| formula | space group | theory | remark | formation energy from the elements [eV atom⁻¹] |
|---|---|---|---|---|
| Ta3Cr3Ge2 | R32 | r²SCAN-L | doubtful: it includes the strain energy of another functional's geometry | -0.06 |